Computed values

r2SCAN predicts that an In atom (bonded to 5 O; 3.77 Å from the defect) at an O vacancy (charge 0; the missing O was bonded to 3 In and 1 Zn; nearest metals In at 1.7 Å, In at 2.1 Å, Zn at 2.4 Å, In at 2.7 Å and Zn at 3.1 Å) in a-In–Ga–Zn–O with cation ratio In:Ga:Zn = 4:2:3 (remark: such values missed their lab check, which had only other elements; a learned potential made the glass; it may ionize in a larger cell; the sign means little, as η is near 1) has a quadrupole coupling C_Q of ¹¹⁵In of 165 MHz and a field-gradient asymmetry η of 0.93.
r2SCAN predicts that an In atom (bonded to 6 O; 2.50 Å from the defect) at an O vacancy holding two H (charge +2; as one H on metal and a hydroxyl; the missing O was bonded to 2 Ga and 1 Zn; nearest metals Ga at 2.0 Å, Zn at 2.1 Å, Ga at 2.5 Å, Ga at 3.1 Å and In at 3.4 Å) in amorphous InGaZnO4 (remark: such values missed their lab check, which had only other elements; a learned potential made the glass) has a quadrupole coupling C_Q of ¹¹⁵In of 124 MHz and a field-gradient asymmetry η of 0.59.
r2SCAN gives an In atom (bonded to 5 O; 3.13 Å from the defect) at interstitial H (charge +1; as a hydroxyl; nearest metals In at 2.5 Å, Ga at 2.7 Å, In at 2.7 Å, In at 2.8 Å and In at 3.1 Å) in a-In–Ga–Zn–O with cation ratio In:Ga:Zn = 2:1:1 (remark: such values missed their lab check, which had only other elements; a learned potential made the glass) a quadrupole coupling C_Q of ¹¹⁵In of -233 MHz and a field-gradient asymmetry η of 0.80.
LAK on r2SCAN geometries gives an In atom (bonded to 5 O; 3.71 Å from the defect) at interstitial H (charge -1; as H on metal; nearest metals In at 1.8 Å, Ga at 2.7 Å, In at 2.9 Å, Ga at 3.3 Å and Ga at 3.7 Å) in a-In–Ga–Zn–O with cation ratio In:Ga:Zn = 2:2:1 (remark: such values missed their lab check, which had only other elements; a learned potential made the glass; usually not the lowest form at this charge; includes a lasting rearrangement of the glass) a quadrupole coupling C_Q of ¹¹⁵In of -310 MHz.
HSE06 on r2SCAN geometries gives an In atom (bonded to 5 O at 2.04 to 2.35 Å) in a-In–Ga–Zn–O with cation ratio In:Ga:Zn = 3:1:2 (quenched structure 4, no defects) (remark: such values missed their lab check, which had only other elements; a learned potential made the glass) a quadrupole coupling C_Q of ¹¹⁵In of 426 MHz.
HSE06 on r2SCAN geometries predicts that an In atom (bonded to 7 O; 3.38 Å from the defect) at interstitial H (charge +1; as a hydroxyl; nearest metals In at 2.6 Å, In at 2.7 Å, In at 2.7 Å, In at 3.0 Å and Ga at 3.0 Å) in a-InGaO (In:Ga = 1:1) (remark: such values missed their lab check, which had only other elements; a learned potential made the glass; includes a lasting rearrangement of the glass) has a quadrupole coupling C_Q of ¹¹⁵In of 177 MHz.
r2SCAN predicts that an In atom (bonded to 4 O and 1 H; to 4 O without the defect; 2.02 Å from the defect) at an O vacancy holding one H (charge +1; as H on metal; the missing O was bonded to 2 In and 2 Zn; nearest metals Zn at 1.9 Å, In at 2.0 Å, In at 2.2 Å, Zn at 2.4 Å and Zn at 3.0 Å) in a-In–Ga–Zn–O with cation ratio In:Ga:Zn = 5:1:6 (remark: such values missed their lab check, which had only other elements; a learned potential made the glass) has a quadrupole coupling C_Q of ¹¹⁵In of 206 MHz and a field-gradient asymmetry η of 0.26.
LAK on r2SCAN geometries predicts that an In atom (bonded to 6 O; 3.75 Å from the defect) at interstitial H (charge +1; as a hydroxyl; nearest metals In at 2.6 Å, In at 2.6 Å, In at 2.7 Å, In at 3.1 Å and In at 3.3 Å) in a-In$_2$O$_3$ (remark: such values missed their lab check, which had only other elements; a learned potential made the glass) has a quadrupole coupling C_Q of ¹¹⁵In of -235 MHz.
LAK on r2SCAN geometries gives an In atom (bonded to 6 O; to 5 O without the defect; 2.87 Å from the defect) at interstitial H (charge -1; as a hydroxyl; nearest metals Ga at 2.5 Å, Zn at 2.8 Å, In at 2.9 Å, Ga at 3.0 Å and Zn at 3.3 Å) in a-In–Ga–Zn–O with cation ratio In:Ga:Zn = 1:1:2 (remark: such values missed their lab check, which had only other elements; a learned potential made the glass; metals trap two of the electrons, and in HSE06 such forms are almost never as stable as charge +1; includes a lasting rearrangement of the glass) a quadrupole coupling C_Q of ¹¹⁵In of -202 MHz.
LAK on r2SCAN geometries predicts that an In atom (bonded to 6 O; 2.68 Å from the defect) at interstitial H (charge +1; as a hydroxyl; nearest metals Ga at 2.4 Å, In at 2.6 Å, In at 2.7 Å, In at 2.9 Å and In at 3.0 Å) in a-In–Ga–Zn–O with cation ratio In:Ga:Zn = 1:2:1 (remark: such values missed their lab check, which had only other elements; a learned potential made the glass) has a quadrupole coupling C_Q of ¹¹⁵In of -131 MHz.
HSE06 on r2SCAN geometries gives an In atom (neighbours O at 2.11, 2.18, 2.18, 2.27 and 2.38 Å; H at 1.76 Å; nearest metal Zn at 2.98 Å; 1.76 Å from the defect) at interstitial H (charge -1; as H on metal; nearest metals In at 1.8 Å, Ga at 2.0 Å, Ga at 2.6 Å, Zn at 2.8 Å and In at 3.4 Å) in a-In–Ga–Zn–O with cation ratio In:Ga:Zn = 5:1:3 (remark: such values missed their lab check, which had only other elements; a learned potential made the glass; usually not the lowest form at this charge) a quadrupole coupling C_Q of ¹¹⁵In of -301 MHz and a field-gradient asymmetry η of 0.36.
LAK on r2SCAN geometries predicts that an In atom (neighbours O at 2.01, 2.09, 2.09, 2.41 and 2.41 Å; nearest metal In at 3.14 Å; 2.48 Å from the defect) at an O vacancy (charge +2; the missing O was bonded to 2 In, 1 Ga and 1 Zn; nearest metals Zn at 1.9 Å, In at 2.3 Å, In at 2.5 Å, Ga at 2.5 Å and Ga at 3.6 Å) in a-In–Ga–Zn–O with cation ratio In:Ga:Zn = 10:1:1 (remark: such values missed their lab check, which had only other elements; a learned potential made the glass) has a quadrupole coupling C_Q of ¹¹⁵In of -382 MHz and a field-gradient asymmetry η of 0.61.
r2SCAN predicts that an In atom (bonded to 6 O at 2.15 to 2.26 Å) in a-In–Ga–Zn–O with cation ratio In:Ga:Zn = 4:1:1 (quenched structure 2, no defects) (remark: such values missed their lab check, which had only other elements; a learned potential made the glass) has a quadrupole coupling C_Q of ¹¹⁵In of 199 MHz and a field-gradient asymmetry η of 0.44.
r2SCAN gives an In atom (bonded to 4 O at 2.01 to 2.09 Å) in a-InZnO (In:Zn = 2:1) (quenched structure 2, no defects) (remark: such values missed their lab check, which had only other elements; a learned potential made the glass) a quadrupole coupling C_Q of ¹¹⁵In of -205 MHz and a field-gradient asymmetry η of 0.12.
LAK on r2SCAN geometries gives an In atom (bonded to 5 O; to 6 O without the defect; 2.92 Å from the defect) at interstitial H (charge -1; as H on metal; nearest metals Zn at 1.6 Å, Zn at 1.7 Å, In at 2.9 Å, In at 3.1 Å and Zn at 3.3 Å) in a-In–Ga–Zn–O with cation ratio In:Ga:Zn = 2:1:3 (remark: such values missed their lab check, which had only other elements; a learned potential made the glass; usually not the lowest form at this charge; the sign means little, as η is near 1) a quadrupole coupling C_Q of ¹¹⁵In of -151 MHz.
LAK on r2SCAN geometries predicts that an In atom (bonded to 6 O; 2.73 Å from the defect) at interstitial H (charge +1; as a hydroxyl; nearest metals In at 2.6 Å, Zn at 2.7 Å, In at 2.7 Å, In at 2.7 Å and In at 2.8 Å) in amorphous In-Ga-Zn oxide (In:Ga:Zn = 2:1:2) (remark: such values missed their lab check, which had only other elements; a learned potential made the glass) has a quadrupole coupling C_Q of ¹¹⁵In of -137 MHz.
r2SCAN gives an In atom (bonded to 6 O at 2.13 to 2.24 Å) in a-In–Ga–Zn–O with cation ratio In:Ga:Zn = 1:3:2 (quenched structure 4, no defects) (remark: such values missed their lab check, which had only other elements; a learned potential made the glass; the sign means little, as η is near 1) a quadrupole coupling C_Q of ¹¹⁵In of 144 MHz and a field-gradient asymmetry η of 0.90.
HSE06 on r2SCAN geometries predicts that an In atom (bonded to 5 O at 2.03 to 2.31 Å) in amorphous In-Ga oxide (In:Ga = 3:1) (defect-free, quenched sample 4) (remark: such values missed their lab check, which had only other elements; a learned potential made the glass) has a quadrupole coupling C_Q of ¹¹⁵In of 288 MHz.
r2SCAN predicts that an In atom (bonded to 5 O at 2.07 to 2.26 Å) in a-InZnO (In:Zn = 5:1) (quenched structure 1, no defects) (remark: such values missed their lab check, which had only other elements; a learned potential made the glass) has a quadrupole coupling C_Q of ¹¹⁵In of -155 MHz and a field-gradient asymmetry η of 0.76.
HSE06 on r2SCAN geometries gives an In atom (bonded to 5 O; 3.91 Å from the defect) at an O vacancy holding two H (charge 0; as two H on metals; the missing O was bonded to 2 In and 1 Zn; nearest metals Zn at 1.9 Å, In at 2.0 Å, In at 2.1 Å, In at 3.1 Å and In at 3.4 Å) in a-InZnO (In:Zn = 1:1) (remark: such values missed their lab check, which had only other elements; a learned potential made the glass; includes a lasting rearrangement of the glass) a quadrupole coupling C_Q of ¹¹⁵In of -222 MHz.